Computed values

Q: What does harmonic transition-state theory on rev-vdW-DF2 give for the surface reaction BH3* → BH2* + H* over Ru(10-15) at a Me-amd coverage of 2.4 per nm² (1.69 nm² cell, Me-amd: N,N'-dimethylacetamidinate) (remark: this method missed its lab check on clean surfaces' barriers)?
A: The log10 of the forward rate constant in s⁻¹ (200 °C) is 12.9, the log10 of the forward rate constant in s⁻¹ (300 °C) is 13.0, the log10 of the forward rate constant in s⁻¹ (400 °C) is 13.0 and the log10 of the backward rate constant in s⁻¹ (300 °C, per site at unit coverages) is 9.4.

Q: What does harmonic transition-state theory on optB88-vdW//rev-vdW-DF2 give for the reaction Ir(C2H4)2(Cp)* → Ir(cyclo[CCHCHCHCH])(C2H4)2* + H* on Ir(211) precovered with 7.7 O per nm² (in-plane cell area 1.82 nm²) (remark: the same calculation in rev-vdW-DF2 missed its lab check on clean surfaces' barriers; may be too fast, as any rise to the separated fragments isn't counted)?
A: The log10 of the forward rate constant in s⁻¹ (200 °C) is 4.1, the log10 of the forward rate constant in s⁻¹ (300 °C) is 5.6 and the log10 of the forward rate constant in s⁻¹ (400 °C) is 6.6.

Q: What does harmonic transition-state theory on rev-vdW-DF2 give for the loss of one H atom from adsorbed HCOOH to the Mo(110) surface, leaving COOH* and H*, at a CH2CHCH2 precoverage of 2.7 per nm² (in-plane cell area 1.12 nm²) (remark: this method missed its lab check on clean surfaces' barriers; the barrier may be far too high, as the path may not begin at the reactant's lowest pose)?
A: The log10 of the forward rate constant in s⁻¹ (200 °C) is 10.6, the log10 of the forward rate constant in s⁻¹ (300 °C) is 11.1 and the log10 of the forward rate constant in s⁻¹ (400 °C) is 11.5.

Task: estimate the harmonic transition-state theory on RPBE//rev-vdW-DF2 result for the HF* + O* -> OH* + F* step on the Rh(100) slab (remark: a lower minimum lies just before the saddle; the saddle is mainly another motion than the bond's breaking).
Answer: log10 of the forward rate constant in s⁻¹ (200 °C, per site at unit coverages) 10.6, log10 of the forward rate constant in s⁻¹ (300 °C, per site at unit coverages) 10.6 and log10 of the forward rate constant in s⁻¹ (400 °C, per site at unit coverages) 10.7